Experiment gives PbCd2O4 (amorphous) an optical gap of 1.8 eV. QSGW with the vertex predicts that PbCd2O4 (Imma) has a band gap by QSGW with the vertex of 2.18 eV and a least direct gap by QSGW with the vertex of 2.18 eV. QSGW with the vertex gives wolframite InNbO$_{4}$ a band gap by QSGW with the vertex of 5.84 eV and a least direct gap by QSGW with the vertex of 6.00 eV. QSGW with the vertex gives Mg(OH)F (Pnma) a band gap by QSGW with the vertex of 10.27 eV and a least direct gap by QSGW with the vertex of 10.27 eV. QSGW with the vertex gives Cd$_{4}$SeS$_{3}$ (Pmn2$_{1}$) a band gap by QSGW with the vertex of 2.55 eV and a least direct gap by QSGW with the vertex of 2.55 eV.